{"formula": "unsupported 8-cation-layer HfO2 (101) slab cleaved from the centrosymmetric orthorhombic Pbcn phase", "case": "bare slab, Miller indices for a 4.9 × 5.7 × 5.2 Å cell", "xc": "r²SCAN+rVV10", "remark": "not checked against measurements", "average bond length of 2-fold coordinated surface O [Å]": 2.01, "average Bader charge on surface O atoms bonded to 2 cations [e]": -1.26, "average bond length of 3-fold coordinated surface O [Å]": 2.12, "average Bader charge on surface O atoms bonded to 3 cations [e]": -1.32}